1. zero-bias MIM junction of FE Hf0.5Zr0.5O2(001) (Pca2_1) with W(110) on both sides, 8 cation planes, ordered alloy, bcc W in-plane strained to the film, abrupt interfaces and one domain, polarization from a cubic fluorite reference pointing toward the top interface, single H atom inserted between cation planes 5 and 6 from the bottom, one per 79 Å², neutral: PBEsol on r²SCAN+rVV10 geometries (remark: not checked against measurements) formation energy of the added H, relative to H2 at 0 K, uncorrected 0.81 eV